Co3MnSe4 (P-43m, no. 215) / r²SCAN+U and PBEsol+U (remark: signs depend on the cell's orientation) / piezoelectric stress coefficient (e14) -0.22 C/m²
BaSbAsO6 (P312, no. 149), at 300 kelvin / r2SCAN / median speed (heat carriers along the worst direction) 1.8 km/s / median lifetime (heat carriers along the worst direction) 15 ps
Er3CuGeS7 (P63) / r2SCAN / largest shear thickness coupling k2 23.7 % / largest clamped film e31f 1.57 C/m² / largest harvesting figure 14.1 GPa
CoAsO4 (I4_1md, no. 109), electrons / HSE06 + SOC / highest power factor over relaxation time (300 K) 8.9 ×10¹⁰ W/(m K² s) / highest power factor over relaxation time (600 K) 28 ×10¹⁰ W/(m K² s) / highest power factor over relaxation time (900 K) 45 ×10¹⁰ W/(m K² s)
AgAuF3 (Pmmn) / r2SCAN (remark: has imaginary modes; without LO-TO splitting) / highest zone-center phonon frequency 502 cm-1
Ba4As2Se (Fd-3m, no. 227), at 300 kelvin / r²SCAN+rVV10 / median free path (heat carriers) 18 nm / median speed (heat carriers) 1.4 km/s / median lifetime (heat carriers) 13 ps
CsK2Sc(PO4)2 (P-3m1, no. 164), at 300 kelvin / r2SCAN / frequency below which heat is carried (50%) 88 cm-1 / frequency below which heat is carried (90%) 346 cm-1
WMo3Se8 (P-6m2, no. 187), at 600 kelvin / r²SCAN+rVV10 / median speed (heat carriers along the best direction) 2.4 km/s / median lifetime (heat carriers along the best direction) 17 ps
Bi3FeO7 (P21), at 600 K / r²SCAN+U / lattice thermal conductivity 1.2 W/(m K) / isotopically pure lattice thermal conductivity 1.2 W/(m K) / lattice thermal conductivity in 100 nm grains 1.1 W/(m K) / lattice thermal diffusivity 0.44 mm²/s / isochoric heat capacity 2.82 MJ/(m³ K) / heat capacity weighted anharmonic linewidth percent of frequency 7.7
AgSbS3 (R-3) / r²SCAN+rVV10 (remark: without LO-TO splitting) / highest zone-center phonon frequency 334 cm-1
paraelectric antimony sulfoiodide / r²SCAN+rVV10 / highest phonon frequency 331 cm-1 / highest longitudinal phonon frequency at gamma 331 cm-1 / mean phonon frequency 136 cm-1 / Debye temperature of the mean phonon frequency 261 K / widest phonon gap 62 cm-1 / zero point energy 25.3 meV/atom
NaZn(CO3)(OH) (Pc, no. 7) / r2SCAN / highest polar longitudinal frequency 3417 cm-1